First-principles data

MACE-MPA-0+D3(BJ) (machine-learned potential) run on monoclinic ordered Na0.75Li1.25S [Pm, no. 6] (remark: doubtful: the cell and its end members may not have kept one structure) finished: excess enthalpy over a mechanical mixture of Pnma Li2S and Pnma Na2S = 42.84 meV/atom